Simulation summary

crystal & theory & average Bader volume of Ti [Å^3] & average Bader volume of Sn [Å^3] \\
\hline
orthorhombic Ti3Sn & r2SCAN & 14.6 & 28.4 \\